r2SCAN meta-GGA run on ScTi₂N₂ (scandium titanium nitride) in Immm finished: r2SCAN electron-phonon resistivity at 300 K in the lowest-resistivity direction = 23.22 μΩ·cm
r2SCAN meta-GGA run on Al₅Si (aluminum silicide) in P4/mmm finished: r2SCAN electron-phonon resistivity at 300 K in the lowest-resistivity direction = 4.71 μΩ·cm, ρ_max/ρ_min over crystal directions in r2SCAN = 1.01, electrical resistivity due to phonon scattering at 77 K, calculated with Ziman's formula and the r2SCAN functional = 0.69 μΩ·cm, temperature coefficient of the phonon-limited resistivity at 300 K in r2SCAN = 0.373 % per K, Drude mean free time of electrons at 300 K from the r2SCAN functional = 7.6 fs, Drude plasma frequency calculated with r2SCAN = 11.63 eV
r2SCAN meta-GGA run on LaMg₃Ga₂ intermetallic in C2/m finished: r2SCAN electron-phonon resistivity at 300 K in the lowest-resistivity direction = 34.62 μΩ·cm
r2SCAN meta-GGA run on Hf₂Zr₂C₃ (hafnium zirconium carbide) in C2/c finished: r2SCAN electron-phonon resistivity at 300 K in the lowest-resistivity direction = 17.92 μΩ·cm, ρ_max/ρ_min over crystal directions in r2SCAN = 1.49, electrical resistivity due to phonon scattering at 77 K, calculated with Ziman's formula and the r2SCAN functional = 1.89 μΩ·cm, temperature coefficient of the phonon-limited resistivity at 300 K in r2SCAN = 0.469 % per K, Drude mean free time of electrons at 300 K from the r2SCAN functional = 20.9 fs, Drude plasma frequency calculated with r2SCAN = 3.24 eV
r2SCAN meta-GGA run on Sc₅P₄Se in I4/m finished: r2SCAN electron-phonon resistivity at 300 K in the lowest-resistivity direction = 13.97 μΩ·cm
r2SCAN meta-GGA run on La3Bi2Te in Immm finished: r2SCAN electron-phonon resistivity at 300 K in the lowest-resistivity direction = 26.19 μΩ·cm
r2SCAN meta-GGA run on Zr3ON in C2/m finished: r2SCAN electron-phonon resistivity at 300 K in the lowest-resistivity direction = 38.74 μΩ·cm, ρ_max/ρ_min over crystal directions in r2SCAN = 2.74, phonon-limited electrical resistivity at 77 K from the Ziman formula = 8.93 μΩ·cm, temperature coefficient of the phonon-limited resistivity at 300 K in r2SCAN = 0.386 % per K, Drude mean free time of electrons at 300 K from the r2SCAN functional = 6.6 fs, Drude plasma frequency calculated with r2SCAN = 3.41 eV
r2SCAN meta-GGA run on YCu₄Be intermetallic in P-6m2 finished: r2SCAN electron-phonon resistivity at 300 K in the lowest-resistivity direction = 12.26 μΩ·cm
r2SCAN meta-GGA run on Sc₂BiSe (scandium bismuth selenide) in R-3m finished: r2SCAN electron-phonon resistivity at 300 K in the lowest-resistivity direction = 39.27 μΩ·cm, ρ_max/ρ_min over crystal directions in r2SCAN = 1.69, electrical resistivity due to phonon scattering at 77 K, calculated with Ziman's formula and the r2SCAN functional = 7.29 μΩ·cm, temperature coefficient of the phonon-limited resistivity at 300 K in r2SCAN = 0.359 % per K, Drude mean free time of electrons at 300 K from the r2SCAN functional = 8.1 fs, Drude plasma frequency calculated with r2SCAN = 3.64 eV
r2SCAN meta-GGA run on Sc₆Ir₂O (scandium iridium oxide) in P2₁/c finished: r2SCAN electron-phonon resistivity at 300 K in the lowest-resistivity direction = 191.01 μΩ·cm
r2SCAN meta-GGA run on Hf₄GaGe (hafnium gallium germanide) in I422 finished: r2SCAN electron-phonon resistivity at 300 K in the lowest-resistivity direction = 19.75 μΩ·cm
r2SCAN meta-GGA run on HfZr₄O (hafnium zirconium oxide) in C2/c finished: r2SCAN electron-phonon resistivity at 300 K in the lowest-resistivity direction = 66.97 μΩ·cm
r2SCAN meta-GGA run on HfTi4N4 in I4/m finished: r2SCAN electron-phonon resistivity at 300 K in the lowest-resistivity direction = 37.44 μΩ·cm
r2SCAN meta-GGA run on BiZr₄Te₃ (bismuth zirconium telluride) in Pmmn finished: r2SCAN electron-phonon resistivity at 300 K in the lowest-resistivity direction = 44.13 μΩ·cm
r2SCAN meta-GGA run on Mg₂ZrN₂ (magnesium zirconium nitride) in P-3m1 finished: r2SCAN electron-phonon resistivity at 300 K in the lowest-resistivity direction = 11.96 μΩ·cm
r2SCAN meta-GGA run on Zr2PbN in P63/mmc finished: r2SCAN electron-phonon resistivity at 300 K in the lowest-resistivity direction = 16.64 μΩ·cm
r2SCAN meta-GGA run on Ba₃BiO (barium bismuth oxide) in Pm-3m finished: r2SCAN electron-phonon resistivity at 300 K in the lowest-resistivity direction = 42.30 μΩ·cm, ρ_max/ρ_min over crystal directions in r2SCAN = 1.00, electrical resistivity due to phonon scattering at 77 K, calculated with Ziman's formula and the r2SCAN functional = 8.83 μΩ·cm, temperature coefficient of the phonon-limited resistivity at 300 K in r2SCAN = 0.346 % per K, Drude mean free time of electrons at 300 K from the r2SCAN functional = 10.0 fs, Drude plasma frequency calculated with r2SCAN = 3.41 eV
r2SCAN meta-GGA run on fcc Ca in Fm-3m finished: r2SCAN electron-phonon resistivity at 300 K in the lowest-resistivity direction = 6.32 μΩ·cm, ρ_max/ρ_min over crystal directions in r2SCAN = 1.00, electrical resistivity due to phonon scattering at 77 K, calculated with Ziman's formula and the r2SCAN functional = 1.19 μΩ·cm, temperature coefficient of the phonon-limited resistivity at 300 K in r2SCAN = 0.350 % per K, Drude mean free time of electrons at 300 K from the r2SCAN functional = 35.8 fs, Drude plasma frequency calculated with r2SCAN = 4.65 eV
r2SCAN meta-GGA run on V₂Ru₂Ge (vanadium ruthenium germanide) in I4/mmm finished: r2SCAN electron-phonon resistivity at 300 K in the lowest-resistivity direction = 25.14 μΩ·cm, ρ_max/ρ_min over crystal directions in r2SCAN = 4.64, electrical resistivity due to phonon scattering at 77 K, calculated with Ziman's formula and the r2SCAN functional = 3.95 μΩ·cm, temperature coefficient of resistivity (TCR) due to electron-phonon scattering at 300 K = 0.383 % per K, Drude mean free time of electrons at 300 K from the r2SCAN functional = 11.0 fs, Drude plasma frequency calculated with r2SCAN = 3.62 eV
r2SCAN meta-GGA run on Zr₅N₂ (zirconium nitride) in C2/c finished: r2SCAN electron-phonon resistivity at 300 K in the lowest-resistivity direction = 80.98 μΩ·cm
r2SCAN meta-GGA run on Pd4Sn in I4/m finished: r2SCAN electron-phonon resistivity at 300 K in the lowest-resistivity direction = 5.33 μΩ·cm, ρ_max/ρ_min over crystal directions in r2SCAN = 1.04, electrical resistivity due to phonon scattering at 77 K, calculated with Ziman's formula and the r2SCAN functional = 1.00 μΩ·cm, temperature coefficient of the phonon-limited resistivity at 300 K in r2SCAN = 0.352 % per K, Drude mean free time of electrons at 300 K from the r2SCAN functional = 24.3 fs, Drude plasma frequency calculated with r2SCAN = 6.06 eV
r2SCAN meta-GGA run on KAu₃In₄ intermetallic in C2/m finished: r2SCAN electron-phonon resistivity at 300 K in the lowest-resistivity direction = 21.57 μΩ·cm, ρ_max/ρ_min over crystal directions in r2SCAN = 1.89, electrical resistivity due to phonon scattering at 77 K, calculated with Ziman's formula and the r2SCAN functional = 7.33 μΩ·cm, temperature coefficient of the phonon-limited resistivity at 300 K in r2SCAN = 0.338 % per K, Drude mean free time of electrons at 300 K from the r2SCAN functional = 5.1 fs, Drude plasma frequency calculated with r2SCAN = 5.58 eV
r2SCAN meta-GGA run on TmCd2 in P6/mmm finished: r2SCAN electron-phonon resistivity at 300 K in the lowest-resistivity direction = 21.78 μΩ·cm
r2SCAN meta-GGA run on Ti₅CN₄ in R-3m finished: r2SCAN electron-phonon resistivity at 300 K in the lowest-resistivity direction = 18.84 μΩ·cm